DFT results

Calculations on an O atom (neighbours Zn at 1.87 Å (which has 4 O), Zn at 1.94 Å (4 O), In at 2.03 Å (5 O)) in amorphous InGaZnO4 (cooled at 270 K/ps) (defect-free, quenched sample 3, 1 eV broadening, energy scale calibrated to ZnO's measured peak) with r²SCAN with half a core hole (remark: such values missed their lab check; a learned potential made the glass) yield an O K-edge absorption onset at a cross section of 0.25 Mb of 531.47 eV, an O K-edge absorption centroid position in the 528–548 eV window of 538.75 eV, an energy of the 1st of 4 peaks in the oxygen K-edge X-ray absorption spectrum of 534.3 eV, an energy of the 2nd of 4 peaks in the O K-edge XANES of 536.6 eV, a photon energy at the 3rd of 4 O K-edge absorption maxima of 539.5 eV and a 4th peak energy in O K-XANES (of 4 peaks) of 545.3 eV.